| Crystal | Symmetry | Method | Incompressibility [GPa] | lab value |
|---|---|---|---|---|
| Pb2FeLiO6 | R3 | SevenNet-0 (machine-learned potential) | 74 | - |
| Pd8Cr | I4/mmm | MACE-MPA-0 (machine-learned potential) | 145 | - |
| Cd8SeTe7 | R3m | PBEsol | 42 | - |
| Hg4CdSeTe4 | P1 | Stillinger-Weber (force field) | 44 | - |
| Ag5SrSe4 | Immm | PBEsol | 61 | - |
| Fe2Co3Pd2 | C2/m | EAM (force field) | 168 | - |
| Al2MoW5 | P-4m2 | EAM (force field) | 285 | - |
| Ni5GaSe2 | I4/mmm | rVV10 | 59 | - |
| RhSrGe3 | I4mm | PBEsol | 91 | - |
| AlCuSSe | Cc | PET-OMat-S (machine-learned potential) | 73 | - |
| GaAlNi8Y4Ge6 | I-42m | PBEsol | 136 | - |
| SnY4SbS2 | P2/m | PET-OMat-S (machine-learned potential) | 67 | - |
| La2C2N4ClF | Pm | optPBE-vdW | 75 | - |
| Pt2La3Ca | Pmc2_1 | PET-OMat-S (machine-learned potential) | 48 | - |
| Mo6Nb2CN7 | P3m1 | PBEsol | 368 | - |
| PbSn3TeSe3 | Amm2 | PBEsol | 44 | - |
| Ga2In6Te3Se3S2 | Cm | MACE-MPA-0+D3(BJ) (machine-learned potential) | 26 | - |
| Ag2Pd6Pt | C2/m | EAM (force field) | 164 | - |
| cubic CaGeO3 perovskite | Pm-3m | MACE-MPA-0 (machine-learned potential) | 154 | CaGeO3 (perovskite, Pnma): bulk modulus = 198 GPa (isotropic aggregate) |
| BiSr3Ba3Sb2Cl3 | Cm | r²SCAN | 21 | - |
| LaH2I | R-3m | rVV10 | 35 | - |
| SnTi2TaSe8 | P3m1 | rVV10 | 38 | - |
| Y2ZrP3 | I4/mmm | PET-OMat-S (machine-learned potential) | 97 | - |
| Sn3Pd6Sr3As2P | Fmm2 | PET-MAD-S 1.6 (machine-learned potential) | 75 | - |
| In2MgSr3 | P4/mmm | PBEsol | 27 | - |
| Mg4Ga2BiSbN8 | Pm | r²SCAN | 135 | - |
| Cd6S2Se3Te | P31m | Stillinger-Weber (force field) | 54 | - |
| Sc4AsTe2Se2 | C2/m | PET-OMAD-S (machine-learned potential) | 56 | - |
| HfTiZr4Ga4 | P4/m | PBEsol | 124 | - |
| CoNbHfGe2 | C2/m | PET-OMat-S (machine-learned potential) | 165 | - |
| KAgReBr5Cl | P1 | MACE-MPA-0 (machine-learned potential) | 11 | - |
| AuGeP2 | I-42d | PET-OMat-S (machine-learned potential) | 78 | - |